| Crystal | Case | Method | Remark | Result |
|---|---|---|---|---|
| zinc segregated at the Mo(001)∥TiN(001) coincidence interface | one impurity atom per 0.79 nm², near-coincidence match of 8:9 surface cells, in-plane rotation 45°, misfit accommodated by straining TiN -0.7% and -0.7% | r2SCAN meta-GGA | not checked against measurements; an idealized interface, with no sites tried inside the TiN | fracture-surface segregation energy of a solute from a substitutional site in bulk Mo to the TiN fracture surface, negative if bound 0.72 eV |
| Ge at the Σ3 (112)[1-10] symmetric tilt grain boundary of bcc Mo | solute coverage of one atom per 0.73 nm² | r2SCAN meta-GGA | not checked against measurements | ΔE_seg,FS from substitutional bulk Mo, minimum-energy site on either fracture surface, negative if bound -1.95 eV |